| Formula | Symmetry | Method | Formation energy [eV/atom] |
|---|---|---|---|
| Zr3Tc2Pd | P4/mmm | DFT (r2SCAN) | -0.58 |
| Mg₅CuAu₆ | Immm | DFT (r2SCAN) | -0.52 |
| Ce₆VO₁₂ | R3̄ | DFT (r2SCAN) | -3.57 |
| Mn₅Ge₃ | P6₃/mcm | DFT (r2SCAN) | -0.19 |
| La₃Sc₂Ga₃O₁₂ | Ia3̄d | DFT (r2SCAN) | -3.22 |
| Cu₂HgSiSe₄ | Pmn2₁ | hybrid DFT (HSE06) | -0.42 |
| CdGaO(BO3) | Ccc2 | DFT (r2SCAN) | -2.05 |
| ScTi₂O₅ | C2/c | DFT (PBEsol) | -3.23 |